Within r²SCAN, orthorhombic GdBiO3 (space group #40) is found to have a volume of 18.2 Å^3/atom. tetragonal CsFeGe2O6 (space group #88) was studied in r²SCAN+U, where its volume equals 17.9 Å^3/atom. tetragonal NaSrRu3As3 (space group #129) was studied in r²SCAN+rVV10, where its volume equals 19.3 Å^3/atom. Within r²SCANh, triclinic Ag15CuTa15NbO48 (space group #1) is found to have a volume of 12.0 Å^3/atom. Within r²SCAN, AgZn2(AsO4)2 (space group P-1) is found to have a volume of 12.7 Å^3/atom. Within r²SCAN, triclinic As7PO20 (space group #1) is found to have a volume of 11.2 Å^3/atom. LiP3H2 (space group Cc) was studied in HSEsol, where its volume equals 16.4 Å^3/atom. Within r²SCAN, Th3Ni3Sb4 (space group I-43d) is found to have a volume of 22.2 Å^3/atom. Within r²SCAN, Sr5Ta6O20 (space group P-1) is found to have a volume of 13.9 Å^3/atom. Within r²SCAN, tetragonal PaBO4 (space group #141) is found to have a volume of 10.9 Å^3/atom. Within HSE06, triclinic Ba7Cu8PtSi16O48 (space group #1) is found to have a volume of 13.9 Å^3/atom. Within HSE06, monoclinic LiCu7Mo3O16(ClO4) (space group #6) is found to have a volume of 13.5 Å^3/atom. cubic Th3Co3Sn4 (space group #220) was studied in r²SCAN, where its volume equals 22.9 Å^3/atom. Within r²SCAN+rVV10, Li2Cd2PCl3 (space group P-4m2) is found to have a volume of 22.9 Å^3/atom. orthorhombic NaAlP2 (space group #19) was studied in HSE06, where its volume equals 22.7 Å^3/atom. orthorhombic CaSc4InN3 (space group #63) was studied in r²SCAN, where its volume equals 16.6 Å^3/atom. Within r²SCAN, trigonal Na8Ba3SrMg4(PO4)8 (space group #147) is found to have a volume of 12.0 Å^3/atom. YZr3ON3 (space group Pm-3m) was studied in r²SCAN, where its volume equals 12.6 Å^3/atom. Within r²SCAN0, monoclinic LiSr15(O2)16 (space group #8) is found to have a volume of 13.7 Å^3/atom. tetragonal GeIr2O6 (space group #113) was studied in r²SCAN, where its volume equals 10.2 Å^3/atom. Within r²SCAN, monoclinic Sc3ZrP4 (space group #12) is found to have a volume of 18.6 Å^3/atom. In2TiO5 (space group Cmcm) was studied in HSE06, where its volume equals 13.2 Å^3/atom. Within r²SCAN, orthorhombic TlVO3 (space group #62) is found to have a volume of 18.4 Å^3/atom. orthorhombic Be2Al3As3Te2 (space group #44) was studied in r²SCAN, where its volume equals 22.8 Å^3/atom.